Computed values

- monoclinic Nb3VAs4Te4 in C2, monoclinic, at 4 gigapascals: DFT (r2SCAN) electronic density of states near the Fermi level (within about 0.4 eV) 0.475 states/eV per atom, spin polarization P close to the Fermi level 28.49 %, largest local magnetic moment (spin contribution) 1.937 Bohr magnetons
- orthorhombic titanium antimonide (TiSb4) in Ibam, orthorhombic: BEEF-vdW electronic density of states near the Fermi level (within about 0.4 eV) 0.614 states/eV per atom
- tetragonal Zr-Nb-Mn compound ZrNb2Mn3 in I4/mmm, tetragonal: DFT (r2SCAN) electronic density of states near the Fermi level (within about 0.4 eV) 0.642 states/eV per atom, spin polarization P close to the Fermi level -22.75 %, largest local magnetic moment (spin contribution) 0.276 Bohr magnetons
- cubic lutetium copper nitride (LuCu6N8) in Fm-3m, cubic, lattice fixed to that of LuCu6O8: DFT-PBEsol electronic density of states near the Fermi level (within about 0.4 eV) 0.517 states/eV per atom, spin polarization P close to the Fermi level 7.12 %, G_Hill 27.74 GPa, isotropic Young's modulus in the Voigt–Reuss–Hill (VRH) scheme 77.70 GPa, elastic tensor component C11 156.6 GPa, elastic tensor component C12 117.2 GPa
- trigonal VMo3Se7Te in P3m1, trigonal: optB88-vdW electronic density of states near the Fermi level (within about 0.4 eV) 0.194 states/eV per atom, spin polarization P close to the Fermi level -24.74 %, largest local magnetic moment (spin contribution) 0.930 Bohr magnetons
- orthorhombic CrAsSiO in Pmmn, orthorhombic, up-up-down-down magnetic structure: DFT-PBEsol electronic density of states near the Fermi level (within about 0.4 eV) 0.304 states/eV per atom, largest local magnetic moment (spin contribution) 3.333 Bohr magnetons, magnetic energy difference ΔE vs. the FM-start calculation -57.45 meV per Cr atom
- trigonal Hf4Se7Te in P3m1, trigonal, lattice fixed to that of Pt4Se7Te: r2SCAN+D3(BJ) electronic density of states near the Fermi level (within about 0.4 eV) 0.171 states/eV per atom
- tetragonal La-Co-Ga compound La2CoGa8 in P4/mmm, tetragonal: DFT-PBEsol electronic density of states near the Fermi level (within about 0.4 eV) 0.404 states/eV per atom
- orthorhombic V-Mn-Co compound V6MnCo in Cmmm, orthorhombic, (010)-plane biaxial strain: +0.75%: r2SCAN+rVV10 electronic density of states near the Fermi level (within about 0.4 eV) 0.855 states/eV per atom, energy relative to the unstrained structure 1.941 meV atom⁻¹, average in-plane stress (σ_xx + σ_yy)/2 (tensile > 0) 3.325 GPa
- monoclinic TaNbSi2P2 in Pm, monoclinic: DFT (r2SCAN) electronic density of states near the Fermi level (within about 0.4 eV) 0.405 states/eV per atom, Poisson's ratio (Voigt–Reuss–Hill average) 0.284, polycrystalline longitudinal elastic wave velocity v_l 5.936 km/s, aggregate shear-wave velocity V_S 3.262 km/s, Debye temperature from elastic wave velocities 424.1 K
- monoclinic PbGe6S2Se5 in C2/m, monoclinic: vdW-DF2 electronic density of states near the Fermi level (within about 0.4 eV) 0.033 states/eV per atom
- orthorhombic cadmium nickel oxide (CdNiO2) in Pmmm, orthorhombic, lattice fixed to that of MgNiO2: DFT-PBEsol electronic density of states near the Fermi level (within about 0.4 eV) 0.298 states/eV per atom, largest local magnetic moment (spin contribution) 1.268 Bohr magnetons
- monoclinic zirconium cobalt silicide (Zr3CoSi3) in C2/m, monoclinic: N12 electronic density of states near the Fermi level (within about 0.4 eV) 0.569 states/eV per atom
- tetragonal In5AlP2As4 in P4mm, tetragonal, uniaxial strain ε = +1% along [110]: DFT-PBEsol electronic density of states near the Fermi level (within about 0.4 eV) 0.458 states/eV per atom, energy relative to the unstrained structure 0.797 meV atom⁻¹, applied uniaxial stress (σ > 0 for tension) 1.270 GPa
- cubic Cr-Ga compound CrGa12 in Im-3, cubic: hybrid DFT (HSE06) electronic density of states near the Fermi level (within about 0.4 eV) 0.293 states/eV per atom
- Zr4Cu4Si3Ge in Pm: DFT (LDA) electronic density of states near the Fermi level (within about 0.4 eV) 0.456 states/eV per atom
- hexagonal cobalt gallium sulfide (Co2Ga2S5) in P63/mmc, hexagonal, lattice fixed to that of Fe2Ga2S5: r2SCAN+rVV10 electronic density of states near the Fermi level (within about 0.4 eV) 0.237 states/eV per atom, spin polarization P close to the Fermi level 76.95 %, largest local magnetic moment (spin contribution) 1.075 Bohr magnetons
- Ca4V3O10 in I4/mmm: DFT (r2SCAN) electronic density of states near the Fermi level (within about 0.4 eV) 0.295 states/eV per atom, spin polarization P close to the Fermi level 84.79 %, largest local magnetic moment (spin contribution) 1.006 Bohr magnetons
- orthorhombic HfTaW6S12Se4 in Imm2, orthorhombic, at 2 gigapascals: DFT (r2SCAN) electronic density of states near the Fermi level (within about 0.4 eV) 0.169 states/eV per atom
- orthorhombic In3Ga3NSb5 in Pmm2, orthorhombic: BEEF-vdW electronic density of states near the Fermi level (within about 0.4 eV) 0.458 states/eV per atom
- Co3Pt8 in C2/m, on the lattice of Co3Ni8: DFT (r2SCAN) electronic density of states near the Fermi level (within about 0.4 eV) 0.760 states/eV per atom, spin polarization P close to the Fermi level -16.66 %, largest local magnetic moment (spin contribution) 1.704 Bohr magnetons
- trigonal VWS3Se in P3m1, trigonal, at 4 gigapascals: DFT (LDA) electronic density of states near the Fermi level (within about 0.4 eV) 0.428 states/eV per atom, spin polarization P close to the Fermi level -2.27 %, largest local magnetic moment (spin contribution) 0.273 Bohr magnetons
- monoclinic manganese tin selenide (MnSnSe4) in P2/m, monoclinic, moments alternating up-down-up-down: r2SCAN+rVV10 electronic density of states near the Fermi level (within about 0.4 eV) 0.226 states/eV per atom, largest local magnetic moment (spin contribution) 3.275 Bohr magnetons
- monoclinic Au-Zn-Al compound Au8Zn2Al in C2/m, monoclinic, (100)-plane biaxial strain: -1%: r2SCAN+SOC electronic density of states near the Fermi level (within about 0.4 eV) 0.262 states/eV per atom
- monoclinic copper tin telluride (Cu2Sn2Te3) in P21/c, monoclinic, at 1 gigapascals: hybrid DFT (HSE06) electronic density of states near the Fermi level (within about 0.4 eV) 0.176 states/eV per atom
- tetragonal Ir-Cu-Al compound Ir3CuAl4 in I4/mmm, tetragonal, I4/mmm ordered phase, 50% dissimilar pairs: DFT-PBEsol electronic density of states near the Fermi level (within about 0.4 eV) 0.257 states/eV per atom, energy relative to the P4/mmm ordering 1.265 meV atom⁻¹
- monoclinic nickel platinum bismuth oxide (NiPtBi2O8) in P2/m, monoclinic: DFT-PBEsol (remark: doubtful: the average over energy may be far from the value at the Fermi level itself, and can even change the other way) electronic density of states near the Fermi level (within about 0.4 eV) 0.369 states/eV per atom
- tetragonal Pd10Au2SeS in I4/mmm, tetragonal, uniaxial strain ε = +2% along [001]: DFT-PBEsol electronic density of states near the Fermi level (within about 0.4 eV) 0.639 states/eV per atom, energy relative to the unstrained structure 2.243 meV atom⁻¹, applied uniaxial stress (σ > 0 for tension) 2.417 GPa
- tetragonal Mg-Mn-Co-Pt compound MgMnCoPt in P-42m, tetragonal, (100)-plane biaxial strain: -1%: DFT-PBEsol electronic density of states near the Fermi level (within about 0.4 eV) 0.808 states/eV per atom, spin polarization P close to the Fermi level 20.54 %, largest local magnetic moment (spin contribution) 3.106 Bohr magnetons, energy relative to the unstrained structure 0.997 meV atom⁻¹, average in-plane stress (σ_xx + σ_yy)/2 (tensile > 0) -0.916 GPa
- trigonal tantalum molybdenum nitride (Ta3MoN2) in P-3m1, trigonal, P-3m1 ordered phase, 25% dissimilar pairs: DFT (r2SCAN) electronic density of states near the Fermi level (within about 0.4 eV) 0.519 states/eV per atom, energy relative to the P3m1 ordering 1.066 meV atom⁻¹
- trigonal SnGeC4 in P-3m1, trigonal: MS1 electronic density of states near the Fermi level (within about 0.4 eV) 0.143 states/eV per atom
- Y2Zr2BiSb in I4mm: optB88-vdW electronic density of states near the Fermi level (within about 0.4 eV) 0.946 states/eV per atom